Formula	System	Method	Mean Sr bond length [Å]
tetragonal P42/nmc Hf0.5Zr0.5O2 with Sr substituting 3.12% of the cation sites and charge-compensating vacancies on 1.56% of the O sites	clamped to the polar phase's (001) plane at -2% biaxial strain, in its own lowest orientation, one quasi-random Zr16Hf15SrO63 cell	r²SCAN+rVV10	2.445